clean ruthenium (10-10) surface, reaction Hf(NMe2)4 → C8H23HfN4* + H* (by C-H scission; Hf(NMe2)4 = tetrakis(dimethylamido)hafnium) at a full inhibitor layer of (dimethylamino)trimethylsilane (bound by SiMe3(NMe2) → SiC5H14N* + ½ H2; 2.2 per nm²), A = 0.92 nm² per cell | optB88-vdW//r²SCAN+rVV10 (remark: not checked against measurements; its electronic state is in doubt; r2SCAN+rVV10's magnetism here may be an artefact) | E<sub>TS</sub> relative to the separated reactants: -0.42 eV | ΔE<sub>TS</sub>, inhibited minus uninhibited surface, each at its best site: 3.39 eV | E(adsorbed products) − E(separated reactants): -0.72 eV
bare W(110), reaction MoO2(acac)2 → C10H13MoO6* + H* (by C-H scission; MoO2(acac)2 = bis(acetylacetonato)dioxomolybdenum) at a full inhibitor layer of acetic acid (bound by AcOH → C2H3O2* + ½ H2; 7.4 per nm²), 1.48 nm² cell | r²SCAN+rVV10 (remark: not checked against measurements; from a constrained structure, not a true saddle; the inhibitors move aside, over an unknown barrier) | E<sub>TS</sub> relative to the separated reactants: 3.01 eV | E<sub>TS</sub> − E<sub>IS</sub>, with the adsorbed state as initial state (IS): 3.83 eV | ΔE<sub>TS</sub>, inhibited minus uninhibited surface, each at its best site: 9.32 eV
clean TiN(100) surface, reaction Mo(cht)(CO)3 → C10H7MoO3* + H* (by C-H scission, on the surface's metal atoms; Mo(cht)(CO)3 = tricarbonyl(cycloheptatriene)molybdenum) at a full inhibitor layer of aniline (bound by aniline → C6H6N* + ½ H2; 4.5 per nm²), A = 1.78 nm² per cell | rev-vdW-DF2//r²SCAN+rVV10 (remark: not checked against measurements; from a constrained structure, not a true saddle; other bonds change too) | E<sub>TS</sub> relative to the separated reactants: 4.33 eV | E<sub>TS</sub> − E<sub>IS</sub>, with the adsorbed state as initial state (IS): 4.77 eV | ΔE<sub>TS</sub>, inhibited minus uninhibited surface, each at its best site: 4.49 eV
a-HfO<sub>2</sub> (6.7 OH/nm²), reaction O-H* + HfCp(OMe)3 → O-Hf(C5H5)(OMe)2* + MeOH (HfCp(OMe)3 = (cyclopentadienyl)trimethoxohafnium) at a full inhibitor layer of butanethiol (bound by BuSH + OH* → C4H9S* + H2O; 3.3 per nm²), less one molecule per cell,, A = 1.19 nm² per cell | HSE06-D3(BJ)//r²SCAN+rVV10 (remark: not checked against measurements; one patch of a glass that a learned potential made) | E<sub>TS</sub> relative to the separated reactants: -0.88 eV | E<sub>TS</sub> − E<sub>IS</sub>, with the adsorbed state as initial state (IS): 0.66 eV | ΔE<sub>TS</sub>, inhibited minus uninhibited surface, each at its best site: 1.06 eV | E(adsorbed products) − E(separated reactants): -1.21 eV | reaction energy between isolated reactants and isolated products: -0.77 eV
a-SiO<sub>2</sub> (4.1 OH/nm²), reaction O-[C4H12NSi]* + Mo(NMe2)4 → O-Mo(NMe2)3* + [C4H12NSi]NMe2 (Mo(NMe2)4 = tetrakis(dimethylamido)molybdenum) at a full inhibitor layer of bis(dimethylamino)dimethylsilane (bound by SiMe2(NMe2)2 + H* → SiC4H12N* + C2H7N; 2.1 per nm²), less one molecule per cell,, A = 1.45 nm² per cell | optB88-vdW//r²SCAN+rVV10 (remark: not checked against measurements; an unconfirmed saddle; one patch of a glass that a learned potential made; the reference layer relaxed to a lower form; the slab has a lower form) | E<sub>TS</sub> relative to the separated reactants: 1.05 eV | E<sub>TS</sub> − E<sub>IS</sub>, with the adsorbed state as initial state (IS): 2.06 eV
clean copper (111) surface, reaction [C8H17O3P]H* + HfCp(NMe2)3 → [C8H17O3P]Hf(C5H5)(NMe2)2* + HNMe2 (HfCp(NMe2)3 = (cyclopentadienyl)tris(dimethylamido)hafnium) at a full inhibitor layer of octylphosphonic acid (bound by OctPO3H2 → PC8H18O3* + ½ H2; 5.4 per nm²), A = 1.48 nm² per cell | rev-vdW-DF2//r²SCAN+rVV10 (remark: not checked against measurements; from a constrained structure, not a true saddle) | E<sub>TS</sub> relative to the separated reactants: 10.86 eV | E<sub>TS</sub> − E<sub>IS</sub>, with the adsorbed state as initial state (IS): 11.36 eV